r2SCAN meta-GGA predicts that interstitial B at the Σ5 (310)[001] symmetric tilt grain boundary in fcc Cu (one B atom per 0.20 nm² of GB area, tension normal to the GB at 0 K, lateral lattice parameters fixed, 40-site bicrystal, minimum width 3.6 Å, GB spacing 12 Å, strain relative to the length of the clean bicrystal) (remark: not fully relaxed) has a radius of the largest cavity at a strain of 27%, from its centre to the nearest nucleus of 2.9 angstrom and a maximum interatomic lateral slip at 27% strain of 2.1 angstrom.